Simulation summary

Er2RuZn3 (R-3m) by r2SCAN → B$_0$ 107 GPa
Ag$_2$ZnSnSeS$_3$ (Cm, no. 8) by r²SCAN+rVV10 → volume 23.3 Å3/atom
Hg$_8$Zn$_3$VSe$_{12}$ (P1, no. 1) by r²SCAN+rVV10 → B$_0$ 55 GPa
Ta$_3$Co$_5$ (R$\bar{3}$m, no. 166) by r2SCAN → volume 13.2 Å3/atom
Mo$_{24}$AgSi$_7$ (Im$\bar{3}$, no. 204), Ag at infinite dilution by r2SCAN → dopant heat of solution ΔH$_{sol}$ 1.44 eV, dopant solution energy at the solubility limit 1.44 eV, ΔV per solute atom 4.8 Å³, binding energy E$_{bind}$ between a dopant atom and a vacancy -0.02 eV
Pd$_3$Cu$_2$ (P4/mmm, no. 123) by r2SCAN → volume 13.6 Å3/atom
CaZn$_2$As$_2$ (P$\bar{3}$m1, no. 164) by HSE06 → calculated minimum direct band gap 1.29 eV, calculated E$_g$^SOC 1.18 eV
Fe$_{11}$Si$_5$ (I4/mmm, no. 139) by r2SCAN → shear modulus 113 GPa, modulus of elasticity 293 GPa
BaCu2Zn3 (P6/mmm) by r²SCAN+rVV10 → volume 18.2 Å3/atom
Dy$_3$Ag$_3$Bi$_4$ (I$\bar{4}$3d, no. 220) by r2SCAN → density ρ 10.60 g/cm3, decomposition energy (negative if stable) 126 meV/atom
CaAu11Al (C2/m), (110) surface by RPBE → E$_{ad}$ of H using RPBE -0.05 eV, E$_{ad}$ of Cl using RPBE -0.97 eV, difference in energy of adsorption (H minus Cl) at the GGA-RPBE level 0.91 eV
BeCdSn$_2$As$_4$ (I$\bar{4}$, no. 82) by r2SCAN → volume 25.1 Å3/atom